First-principles data

formula	space group	case	functional	remark	result
Ca<sub>2</sub>Ag<sub>2</sub>CoO<sub>2</sub>S<sub>2</sub>	I4/mmm	-	DFT (PBEsol)	doubtful	largest spin moment on one atom 1.716 μB
DyNbO4	C2/c	(010) surface, 10.9 Å film	DFT (PBEsol)	-	largest spin moment on one atom 4.881 μB
MgZnGa	C2/m	(010) surface, 8.5 Å film	DFT (PBEsol)	doubtful	density of states within about 0.2 eV of the Fermi level 0.465 states/eV per atom
Mn<sub>21</sub>Au<sub>2</sub>C<sub>6</sub>	R3m	far pair	DFT (PBEsol)	doubtful	density of states within about 0.4 eV of the Fermi level 0.992 states/eV per atom; spin polarisation near the Fermi level 3.00 %; net spin moment of the cell 8.813 μB; largest spin moment on one atom 2.280 μB; interaction energy of the pair (negative for attraction) -1.421 eV
V<sub>3</sub>Pd<sub>6</sub>Cu<sub>2</sub>Ag	Cmmm	-	PBEsol+DMFT	-	largest lasting moment of a d shell in the paramagnet 0.823 μB; largest instantaneous moment of a d shell 2.129 μB; mass enhancement of the quasiparticles 1.525
LuSeH	P-6m2	-	PET-OMAD-S (machine-learned potential)	-	bulk modulus 91 GPa
La<sub>6</sub>PtSe<sub>3</sub>S<sub>2</sub>	P-1	neutral vacancy on the Se sublattice (VSe) (site 2 of 2), 36-atom cell, from the pure elements	SevenNet-0 (machine-learned potential)	-	defect formation energy 4.58 eV
Hf3Si2	P4/mbm	(101) surface, 9.6 Å film	DFT (r2SCAN)	-	work function 3.70 eV